First-principles data

Within PET-OMat-S (machine-learned potential), CrZrCN [R3m] (remark: not the ground state) is found to have a compression modulus of 232 GPa.
NiCu2Al [I-4m2] was studied in DFT-LDA, where its compression modulus equals 189 GPa.
Within Stillinger-Weber (force field), Zn3STe2 [Cc] is found to have a compression modulus of 84 GPa.
Within r2SCAN meta-GGA, La2Pd6SnGe [C2/m] is found to have a compression modulus of 92 GPa.
Ti3Cu3S8 [R-3m] was studied in r2SCAN meta-GGA, where its compression modulus equals 96 GPa.
Hf4Cu4Sn2Si2As3P [Fmm2] was studied in SevenNet-0 (machine-learned potential), where its compression modulus equals 130 GPa.
Within DFT (PBEsol), Ti2Ta4Nb [P-1] is found to have a compression modulus of 172 GPa.
Within PET-MAD-S 1.6 (machine-learned potential), Ba4Ir3RhSb4F4 [I-42m] is found to have a compression modulus of 57 GPa.
Within SevenNet-0 (machine-learned potential), NbMnFeAl [F-43m] is found to have a compression modulus of 210 GPa.
Within DFT (PBEsol), GaGe2Sb [I-42d] is found to have a compression modulus of 56 GPa.
Ta5W2 [R-3m] was studied in DFT (PBEsol), where its compression modulus equals 236 GPa.
Fe6GaSi [P4/mmm] was studied in PET-OMat-S (machine-learned potential), where its compression modulus equals 152 GPa.
Within PET-OMat-S (machine-learned potential), Pd3Al [P4/mbm] is found to have a compression modulus of 157 GPa.
Within r2SCAN meta-GGA, MgLi2SiSe4 [I-42m] is found to have a compression modulus of 39 GPa.
SrCa5S6 [C2/m] was studied in PET-MAD-S 1.6+D3(BJ) (machine-learned potential), where its compression modulus equals 60 GPa.
Within DFT (PBEsol), LaCu2P2 [I4/mmm] is found to have a compression modulus of 110 GPa.